When reacted Pt(MeCp)Me3 (split into C2H6Pt (on Ni and Si), C6H7 (on Ni and Si) and CH3 (on Si)) on bare NiSi(010), in the setting Pnma, whose b is the shortest axis (coverage 0.89 per nm²) is calculated with r²SCAN on r²SCAN+rVV10 geometries (remark: the thin slab distorts; the surface is metastable, as it has a lower form; other products may be lower), the work function with the adsorbate present is 3.97 eV.